DFT results

We ran r2SCAN on r2SCAN+rVV10 geometries on a free-standing (100) film of 6 cation layers cut from θ (C2/m) Al2O3 (indexed on a 11.8 × 2.9 × 5.6 Å cell, 2×1 cell, with 2 H2O taken up on each face per 33 Å² cell) (remark: not checked against measurements) and found that its E$_{rel}$ (refs. bulk R$\bar{3}$c α phase and free H$_{2}$O, 0 K) is 62.3 meV per cation and its energy of the crystal that it was cut from relative to the bulk α (corundum, R-3c) phase is 54.6 meV per cation.